{"compound": "cubic Tl₂RbAsF₆", "space_group": "Fm3̄m", "system": "cell parameters taken from Cs₂RbAsF₆", "method": "G0W0+BSE", "binding energy E_bind of the lowest momentum-direct exciton [eV]": 1.144, "first bright exciton energy EX [eV]": 3.422, "strong optical absorption onset E_onset at 10 μm⁻¹ [eV]": 3.296, "reflectance at 589 nm [%]": 8.348, "589 nm refractive index": 1.813}
{"compound": "tetragonal CaPbMo₂O₈", "space_group": "I4̄", "method": "HSE06+BSE", "binding energy E_bind of the lowest momentum-direct exciton [eV]": 0.827, "first bright exciton energy EX [eV]": 3.322, "strong optical absorption onset E_onset at 10 μm⁻¹ [eV]": 3.273, "reflectance at 589 nm [%]": 16.58, "589 nm refractive index": 2.374}